HfSc₃Zr (#12) by DFT-r2SCAN -> resistivity times mean free path along worst axis 25.1 ×10⁻¹⁶ Ω m²